Compound & Symmetry & Theory & Remark & Calculated band gap [eV] \\
\hline
MoNd$_{3}$O$_{7}$ & P2$_{1}$2$_{1}$2$_{1}$ & HSE06 & 4f levels left out & 1.97 \\
BiIn2GaS6 & P21/m & HSE06 & - & 2.72 \\
Sr3Ga2O6 & I4/mmm & G0W0 with spin-orbit coupling & - & 3.41 \\
Ta$_{8}$TlCs$_{15}$I$_{48}$ & Cm & HSE06 & - & 0.95 \\